Compound	Space group	System	Functional	Remark	Result
Sc₂HfNiCu₂Al₃	Amm2	(010) slab, 12.0-Å-thick slab	DFT-PBEsol	-	DOS within ~0.2 eV of EF 0.667 states/eV per atom
YPd₂Sb	-	thin film exposing the (112̄0) face, ≈11-Å-thick layer with the outermost Pd substituted by Au, indices in the ordered crystal's lattice basis	BLYP	-	DOS within ~0.2 eV of EF 0.522 states/eV per atom
Hf₂ZrNbN₄	I4̄m2	(100) slab, 6.7-Å-thick slab	DFT-HSE06	-	DOS within ~0.2 eV of EF 0.297 states/eV per atom
TaSn	P2₁3	(001) slab, 5.4-Å-thick slab	DFT-PBEsol	-	DOS within ~0.2 eV of EF 0.686 states/eV per atom
LaCuIrGe₂	I4̄m2	-	DFT-PBEsol	-	DOS within ~0.2 eV of EF 0.648 states/eV per atom; arithmetic mean of the Voigt and Reuss shear moduli 41.72 GPa; E_VRH 112.4 GPa; second-order elastic constant C11 183.5 GPa; second-order elastic constant C12 74.54 GPa; second-order elastic constant C13 103.1 GPa
WAg	Cmme	(100) slab, 9.4-Å-thick slab	r²SCAN+SOC	-	DOS within ~0.2 eV of EF 0.524 states/eV per atom
Zr6NbRh5	Immm	(001) surface, 13.7 Å film	DFT-PBEsol	-	DOS within ~0.2 eV of EF 0.804 states/eV per atom
CrTi₂MoN₄	P3m1	-	DFT-PBEsol	doubtful: the average over energy may be far from the value at the Fermi level itself, and can even change the other way	DOS within ~0.2 eV of EF 0.639 states/eV per atom
quaternary Heusler MnRhCoSn	-	-	MS-B86bl	-	DOS within ~0.2 eV of EF 0.293 states/eV per atom; average Fermi velocity 6.391 10⁵ m/s; spin polarization ratio near the Fermi energy 63.22 %; largest local magnetic moment (spin contribution) 3.604 μ_B
Sc4AgCu	P4/mmm	(110) surface, 9.1 Å film	DFT-r2SCAN	doubtful	DOS within ~0.2 eV of EF 1.002 states/eV per atom; largest local magnetic moment (spin contribution) 0.303 μ_B
WNi2Cu	P4/mmm	(110) surface, 7.5 Å film	DFT-PBEsol	-	DOS within ~0.2 eV of EF 0.704 states/eV per atom
IrRh₄	-	thin film exposing the (110) face, approximately 8 Å thick, {210} in cubic notation, with platinum replacing the outermost rhodium	mBEEF	-	DOS within ~0.2 eV of EF 1.270 states/eV per atom